Compound; Symmetry; Case; Method; Remark; Result
Ir(111) with 1.0 F/nm² on the terrace; -; etch step *IrF5 + *F → IrF6(g) (the Ir is an adatom, and takes F from the terrace), 1.02 nm² surface cell; r2SCAN+rVV10; "not checked against measurements; the open-shell product is less sure"; "ΔE to the separated products 3.41 eV; desorption energy of the gas-phase product from its most stable adsorbed configuration found 2.72 eV"
the gas-phase dissociation Ir(N2)⁺ → Ir⁺ + N2; -; -; ωB97M-V//ωB97X-D3(BJ); "not checked against measurements; a ground state's spin is unsure"; D(0 K) 1.65 eV
gas-phase dissociative ionization e⁻ + BMe2(SiCl3) → BMe(SiCl3) + CH3⁺ + 2 e⁻; -; -; CCSD(T)//ωB97X-D3(BJ); not checked against measurements; thermochemical onset at 0 K 14.15 eV
hydroxylated α-Al₂O₃(0001) surface with 15.3 bridging OH groups per nm²; -; "F atom (in F4P; bonded to P; F-P 1.59 Å; one of 2 alike) of reacted PF5 (split into F4HOP (with OH from the slab, with no bond to the surface) and F (on Al)), surface concentration Γ = 0.73 nm⁻²"; r2SCAN ΔSCF on r2SCAN+rVV10 geometries; "its lab check passed, but had no case like this; other products may be lower"; fluorine 1s ionisation energy referred to the adsorbate-free surface's vacuum level after calibration against a single measured line 691.50 eV
wurtzite-type Al₀.₆₇Sc₀.₃₃N(0001) capacitor with Nb-terminated NbN(111) electrodes at zero bias; -; 8 cation layers thick, ordered alloy with minority cations in zigzag chains, rock-salt NbN strained to match the film, abrupt interfaces, single domain; RPBE on r2SCAN+rVV10 geometries; "the same calculation in r2SCAN+rVV10 missed its lab check; the electrode is strained by up to 5.0%; a band edge may be pinned at the Fermi level; includes any change in the interface's bonding"; change in the interfacial barrier EC − EF on ferroelectric switching (P away from minus toward the electrode) 0.59 eV
Ni/Si-terminated NiSi(111) with one Si atom 4.9 Å below the surface replaced by Ru; -; axis convention b < a < c; rev-vdW-DF2; this method missed its lab check on pure metals; formation energy of substitutional Ru on the Si site (referenced to the elemental solids) 2.47 eV
the gas-phase reaction Sn(iPr)4 → Sn(iPr)3 + iPr; -; -; a collision-limit estimate on ωB97M-V//PBE0-D3(BJ); not checked against measurements; "upper-bound log10 k(p→∞) at 200 °C, with k in s⁻¹ -7.6; upper-bound log10 k(p→∞) at 300 °C, with k in s⁻¹ -2.7; upper-bound log10 k(p→∞) at 400 °C, with k in s⁻¹ 0.8"
EtOH adsorbed on Si(100)-(2×1), with one Cl on each dimer atom; -; coverage 0.85 per nm², intact; r2SCAN+rVV10; -; "Bader charge on the adsorbate (net, positive for electron loss) 0.00 e; vacuum-level change caused by the adsorbate 0.31 eV"
initially bare α-quartz SiO2(0001), closed by siloxane bridges, after adsorbing 2.8 HF per nm²; -; reaction HF(g) → HF(surface, split or whole), 1.44 nm² cell; r2SCAN+rVV10; "not checked against measurements; a rebuilt layer, which a real surface needn't reach"; "cumulative average reaction energy up to this coverage, starting from zero -1.29 eV; average reaction energy from 1.4 per nm² to this coverage -1.20 eV"
amorphous indium-zinc oxide (1:3 In:Zn); -; "O atom (bonded to 2 In and 2 Zn; 3.26 Å from the defect) at an O vacancy (charge +2; the missing O was bonded to 1 In and 3 Zn; nearest metals Zn at 2.0 Å, Zn at 2.3 Å, In at 2.6 Å, Zn at 2.7 Å and Zn at 3.3 Å)"; r2SCAN meta-GGA; "such values missed their lab check; a learned potential made the glass; the sign means little, as η is near 1"; "¹⁷O quadrupolar coupling constant C_Q 3.70 MHz; quadrupolar asymmetry 0.91"
4H-SiC; P6₃mc; H-C pair (Hᵢ–Cᵢ), minimum-energy configuration at every charge state; DD-r2SCAN; not checked against measurements; "lowest principal value of the defect elastic dipole, q = +1, Fermi energy at the valence-band maximum (expansion positive) 12.0 eV; intermediate principal value of the elastic dipole tensor (positive = expansive) for charge state +1, Fermi level at the VBM 15.4 eV; maximum eigenvalue of the elastic dipole tensor Pij for q = +1 and EF = E_VBM (positive = expansive) 31.3 eV"
reaction Mo(CH2CHCH2)Cp(CO)2* → Mo(CH2CHCH)Cp(CO)2* + H* on Mo(110) precovered with 4.6 H per nm²; -; surface cell area 1.75 nm²; harmonic transition-state theory on r2SCAN+rVV10//rev-vdW-DF2; "the same calculation in rev-vdW-DF2 missed its lab check on clean surfaces' barriers; a bond is so stretched that an adsorbate may be little more than its pieces; an adsorbed state may be short-lived; may be too fast, as any rise to the separated fragments isn't counted"; "log₁₀ of the forward rate constant kf (s⁻¹) at 200 °C 8.0; log₁₀ of the forward rate constant kf (s⁻¹) at 300 °C 8.9; log₁₀ of the forward rate constant kf (s⁻¹) at 400 °C 9.5"